bare cubic TaN(100), distorted, surface Ta atom (bonded to H and 5 N, and to B of the adsorbate; 0.6 Å below the adsorbate-free surface's top heavy atom; one of 2 alike) beside reacted B2H6 (rearranged), coverage 0.65 per nm² by r²SCAN ΔSCF on r²SCAN+rVV10 geometries (remark: its lab check passed, but had no case like this; the thin slab distorts; the surface is metastable, as it has a lower form; the slab is probably too thin, so it may be 0.4 eV off; other products may be lower) => Ta 4f7/2 binding energy shift relative to the substrate peak -0.25 eV, initial-state component of the Ta 4f7/2 binding energy shift with respect to the substrate line -0.39 eV, final-state contribution to the Ta 4f7/2 core-level shift relative to the substrate peak 0.14 eV